Computed values

Formula & Symmetry & System & Functional & Seebeck coefficient at 300 K and an electron concentration of 10¹⁹ cm⁻³ in the constant relaxation time approximation [μV K⁻¹] & Conductivity effective mass m*$_c$ for 10¹⁹ cm⁻³ n-type doping at 300 K [m0] & n-type complexity factor N$_v$*K* at 300 K and n = 10¹⁹ cm⁻³ & Power factor S²σ at optimal electron doping at 300 K for a relaxation time of 10 fs [μW/(cm K²)] & Maximum n-type power factor along the best axis at 300 K (τ = 10 fs) [μW/(cm K²)] & Ratio of the maximum n-type power factor along the best axis to the worst-axis power factor at the same carrier concentration and 300 K \\
\hline
ordered GeTe$_{0.75}$S$_{0.25}$ & R3m, rhombohedral & temperature: 300, bands: hse06, doping: 19 & Boltzmann transport at a constant relaxation time (r2SCAN's bands fitted to HSE06's, with spin-orbit coupling) & -218 & 0.30 & 2.3 & 4.8 & 5.4 & 1.2 \\